Calculated properties

ordered Sc₀.₅In₀.₅N (P4/mmm), shear strain of +3.6% between the [001] and [110] directions
functional: DFT (PBEsol)
longitudinal speed of sound in a polycrystal: 7.363 km/s
transverse speed of sound in a polycrystal: 4.289 km/s
elastic Debye temperature: 621.0 K

ZnSiN2 (R-3m), -1.6% biaxial strain in the (0001) plane
functional: DFT (PBEsol)
longitudinal speed of sound in a polycrystal: 8.766 km/s
transverse speed of sound in a polycrystal: 4.776 km/s
elastic Debye temperature: 782.9 K

A15 Mo₃Si (Pm3̄n)
functional: DFT (PBEsol)
longitudinal speed of sound in a polycrystal: 7.098 km/s
transverse speed of sound in a polycrystal: 3.946 km/s
elastic Debye temperature: 538.1 K
measured: Debye temperature 450 K

half-Heusler YNiSb
functional: PET-OMAD-S (machine-learned potential)
longitudinal speed of sound in a polycrystal: 4.896 km/s
transverse speed of sound in a polycrystal: 2.828 km/s
elastic Debye temperature: 341.2 K